crystal	space group	functional	result
cubic MnCo₄In	F4̄3m, no. 216	r²SCAN	manganese 3d density of states at the Fermi energy per eV per manganese atom 0.29; cobalt 3d density of states at the Fermi energy per eV per cobalt atom 1.05; indium 5s density of states at the Fermi energy per eV per indium atom 0.056; indium 5p density of states at the Fermi energy per eV per indium atom 0.26
K4IBr2Cl	Imma	HSE06	calculated E_g^dir 5.19 eV; calculated band gap including spin-orbit coupling 4.96 eV; calculated minimum direct band gap with spin-orbit coupling 4.96 eV
monoclinic PbC₁₀N₂H₈Br₂	C2/m, no. 12	r2SCAN+rVV10	shear modulus μ 7.4 GPa; Young's modulus 19.6 GPa; Poisson's ratio (μ) 0.32; density ρ 2.83 g/cm^3; incompressibility K 14.2 GPa; elastic anisotropy index Aᵁ 27
rhombohedral Ca₂MgNi₉	R3̄m, no. 166	r²SCAN	density of states at the Fermi level 0.71 per eV per atom
tetragonal KSb₄F₁₃	I4̄, no. 82	r²SCAN	electron effective mass for density of states calculations 3.1 m_e; conduction-band effective DOS at 300 K 1.4e+20 per cm³; CB1–CB2 separation 0.36 eV; effective mass of holes 6.8 m_e; m_dh* 7.5 m_e; valence band effective density of states N_v at 300 K 5.2e+20 per cm³
Cs6O2Te	P31m	r2SCAN+rVV10 shifted to the HSE06 gap	real part of the refractive index at 589 nm with the electric field perpendicular to c 2.03; n (E ∥ c, λ = 589 nm) 2.09
tetragonal Ir₃Zn	I4/mmm, no. 139	r²SCAN	mean net atomic charge of Ir from Bader analysis -0.23 e; mean net atomic charge of Zn from Bader analysis 0.68 e
orthorhombic WPO₅	P2₁2₁2₁, no. 19	r2SCAN+U shifted to the HSE06 gap	refractive index n along [100] at λ = 589 nm 0.94; index of refraction along b at a wavelength of 589 nm 0.58; n (E ∥ c, λ = 589 nm) 0.59
orthorhombic Tl₂SnVF₆	Pmmn, no. 59	r2SCAN+U	V magnetic moment 2.23 Bohr magnetons
BaH2P2O6·2H2O	C2221	r²SCAN	number of electrons in occupied 5p states per Ba atom 6.0; DOS-weighted average of E − E_VBM over occupied Ba 5p states -10.48 eV; number of electrons in occupied 1s states per H atom 0.4; DOS-weighted average of E − E_VBM over occupied H 1s states -7.07 eV; number of electrons in occupied 3p states per P atom 1.5; DOS-weighted average of E − E_VBM over occupied P 3p states -5.34 eV
orthorhombic La₅PdIn₂	Pbam, no. 55	r²SCAN	elastic constant C44 25.6 GPa; elastic constant C55 23.9 GPa; elastic constant C66 14.8 GPa
trigonal ZnFeNpO₆	P3̄1c, no. 163	r2SCAN+U shifted to the HSE06 gap	real part of the refractive index at 589 nm with the electric field perpendicular to c 2.71; n (E ∥ c, λ = 589 nm) 2.56
monoclinic C₉H₆Cu₃O₉	P2₁/m, no. 11	r2SCAN+rVV10 shifted to the HSE06 gap	refractive index for 589 nm light polarised at an angle of 24° to the a-axis 1.58; principal refractive index at 589 nm (axis inclined 30° to c) 1.94; index of refraction along b at a wavelength of 589 nm 1.95
orthorhombic Rh₂Pt	Immm, no. 71	r²SCAN	density of states at the Fermi level 1.52 per eV per atom
monoclinic MnSbPoO₆	Cc, no. 9	r2SCAN+U	formation energy -1.59 eV atom⁻¹
tetragonal Ca₂Rh₄Sn₃Sb	P4̄m2, no. 115	r²SCAN	unscreened free-carrier plasma energy ħω_p 3.64 eV; lowest unscreened intraband plasma energy over electric-field directions 2.72 eV; lowest plasmon energy ħω_pl 13.82 eV; −ε_1/ε_2 at 633 nm 0.68; fraction of incident sunlight absorbed by an opaque specimen 39 %; luminous transmittance T_lum for a 10 nm thin film 40 %